First-principles data

(1 1 0) Mn23B6 surface (Fm-3m, cubic)
functional: r²SCAN
γ_surf: 2.1 J/m²

(1 0 2) NiRe surface (P4/mmm, tetragonal), treated as non-magnetic
functional: r²SCAN
γ_surf: 2.9 J/m²

Ga3Fe3Si2 (P-1, triclinic), double counting: fixed, bands: pbesol, kelvin: 300
functional: PBEsol+DMFT at 300 K with a fixed double counting, paramagnetic
energy gap from paramagnetic DMFT: 0.0 eV
m*/m_DFT from DMFT: 2.03
electronic specific heat coefficient γ per formula unit from dynamical mean-field theory: 32.9 mJ/(mol K²)
maximum persistent local moment μ_loc (one Cartesian component, paramagnetic DMFT): 0.61 μB
maximum instantaneous local moment along a single axis (DMFT): 1.82 μB

Tl2MoF6 (P-3m1)
functional: r2SCAN+U
remark: the magnetic order is undecided
largest local moment: 1.12 μB
net magnetization: 0.16 T
FM stabilisation energy against the most favourable competing order: 0.0 meV per magnetic atom